Simulation summary

RbTlBr2 (space group P4/mmm) | r2SCAN+rVV10 | total magnetic moment per atom: 0.0 Bohr magnetons per atom
LiF (space group R3m) | r²SCAN | total magnetic moment per atom: 0.0 Bohr magnetons per atom